Within RPBE//r2SCAN+rVV10, the etch step (*O)SiF3 + H2O(g) → *OH + SiF3(OH)(g) (H2O breaking the last Si-O back bond; once the site has reacted with 3 HF) on bare α-quartz SiO2(0001), closed by siloxane bridges (1.44 nm² cell) (remark: r2SCAN+rVV10 missed its lab check on barriers) is found to have an activation energy from the adsorbed state of 1.37 eV, a TS energy relative to isolated reactants of 1.14 eV and a reverse barrier from the adsorbed products of 1.43 eV.